| compound | symmetry | case | functional | remark | result | experiment |
|---|---|---|---|---|---|---|
| BiMn2VO7 | Cm | (001) biaxial strain, ε = +1% | PBE+U | - | largest spin moment on one atom 3.870 μB | - |
| Fe3NiAs2 | Pmc21 | - | PBE | - | largest spin moment on one atom 2.310 μB | - |
| Sc2CoAl3 | P63/mmc | - | PBE | - | largest spin moment on one atom 0.000 μB | - |
| CsVOF4 | Pnma | - | PBE+U | - | largest spin moment on one atom 0.000 μB | - |
| monoclinic MnSb2S4 | - | (001) biaxial strain, ε = +1.5% | LDA+U | - | largest spin moment on one atom 4.348 μB | - |
| La3GdPt4Bi4 | P-43m | uniaxially strained by +0.75% along [001] | r²SCAN | - | largest spin moment on one atom 6.827 μB | - |
| LuMnIn2Ga2 | Cmcm | - | PBE | - | largest spin moment on one atom 3.260 μB | - |
| MnCl2 | C2/m | -1.2% biaxial strain in the (001) plane | LDA | - | largest spin moment on one atom 4.249 μB; energy relative to the unstrained cell 1.484 meV/atom; mean in-plane stress, positive in tension -1.006 GPa | - |
| PbMnTi2O6 | P4/mmm | - | PBE+U | - | largest spin moment on one atom 4.683 μB | - |
| NiCl2 | - | nanosheet | SCAN | - | largest spin moment on one atom 1.574 μB | - |
| KTiOSe | Pmm2 | - | HSE03 | - | largest spin moment on one atom 0.873 μB | - |
| RuCrCl6 | - | sheet | HSE06 | doubtful | largest spin moment on one atom 2.757 μB | - |
| NiBr2 | - | nanosheet, same cell size and shape as NiCl2 | PBEsol | - | largest spin moment on one atom 1.364 μB | - |
| K2MgCrF6 | I4/mmm | at 5 GPa | PBEsol | - | largest spin moment on one atom 3.442 μB | - |
| LiInV2O7 | C2 | - | PBE+U | - | largest spin moment on one atom 0.000 μB | - |
| NdO | Fm-3m | - | PBE | - | largest spin moment on one atom 3.210 μB | - |
| MgMn2Se3 | Cmcm | (001) biaxial strain, ε = +3% | BLYP | - | largest spin moment on one atom 4.150 μB | - |
| NaLiCoF4 | P4122 | - | PBE+U | - | largest spin moment on one atom 2.790 μB | - |
| MnTe | P63/mmc | - | HSE06 | - | largest spin moment on one atom 4.342 μB | ordered moment 5 μB (NiAs type, for Mn) |
| CsCr4O8 | I4/m | - | PBE+U | - | largest spin moment on one atom 2.590 μB | - |
| CoNiF4 | Cmmm | - | LAK | - | largest spin moment on one atom 2.763 μB | - |
| KMnPdF5 | Imma | - | r²SCAN | - | largest spin moment on one atom 4.550 μB | - |
| TiCrO4 | Pmn21 | +1.5% shear strain between [010] and [001] | HSE06 | - | largest spin moment on one atom 1.737 μB | - |
| SrNi2Al2O6 | I4/mcm | - | PBE+U | - | largest spin moment on one atom 1.760 μB | - |